crystal	symmetry	method	remark	density of states within about 0.4 eV of the Fermi level [states/eV per atom]
Ti5Ni3	Im-3m	r2SCAN meta-GGA	doubtful: the average over energy may be far from the value at the Fermi level itself, and can even change the other way	1.441